Simulation summary

TlIrP2S7 [C2] was studied in DFT (r2SCAN), where its cell volume per atom equals 23.8 A^3/atom.

Ti3N2S [P6_3/mmc] was studied in DFT (r2SCAN), where its cell volume per atom equals 11.1 A^3/atom.